compound  case  theory  remark  Ru 3d5/2 core-level binding energy relative to EF (calibrated against one experimental peak) [eV]  ΔBE(Ru 3d5/2) vs. the substrate peak [eV]
Ru(0001) slab with an ordered (2×2) overlayer of O adatoms in threefold hcp positions (¼ monolayer)  surface Ru atom (bonded to 9 Ru, and to N of the adsorbate; 1.2 Å below the adsorbate-free surface's top heavy atom) beside intact adsorbed 1,2,4-triazole, coverage 0.99 per nm²  RPBE ΔSCF on r2SCAN+rVV10 geometries  its lab check passed, but had no case like this  279.75  -0.24